Computed values

Ru (space group #194), interstitial-interstitial B–H complex, 96-site supercell, B–H distance 2.33 Å, 3 shared host neighbors, B coordinated by 6 Ru and H by 6 Ru by RPBE on rescaled r²SCAN geometries (remark: not checked against measurements) -> binding energy (positive if they attract) -0.073 eV
Mo (space group Im-3m), Ti-P pair (Ti on Mo's site and P on Mo's site), 108-site supercell, 2.73 Å apart, on lattice sites 2.73 Å apart, sharing no host neighbours by PBEsol on rescaled r²SCAN geometries (remark: the same calculation in r2SCAN missed its lab check on indium's pairs in Cu and Ag) -> binding energy (positive if they attract) -0.118 eV
Cu (space group #225), Zn_Cu–F_Cu defect pair, 108-site supercell, pair separation 4.33 Å, ideal site separation 4.37 Å, 1 common host neighbor by RPBE on rescaled r²SCAN geometries (remark: the same calculation in r2SCAN missed its lab check on indium's pairs in Cu and Ag) -> binding energy (positive if they attract) 0.001 eV
NiSi (space group #62), complex of substitutional As_Si with off-centre F_Si, MnP-type, 96-site supercell, pair separation 3.00 Å, lattice-site separation 2.65 Å, no common host neighbors, F coordinated by 3 Ni by PBEsol on rescaled r²SCAN geometries (remark: not checked against measurements; may include binding to the vacancy beside F; the interaction reaches far, so further shells and periodic images may matter) -> binding energy (positive if they attract) 0.299 eV